DFT results

According to hybrid DFT (HSE06), F at an interstitial site (Fᵢ) in anatase titanium(IV) oxide (I4₁/amd, #141) (remark: the guest may have taken a host atom's site) has a distance from the F atom to its nearest neighbour, Ti (charge +3) of 2.06 Å, a distance from the F atom to its nearest neighbour, Ti (charge +2) of 2.06 Å and a distance from the F atom to its nearest neighbour, Ti (charge +1) of 2.06 Å.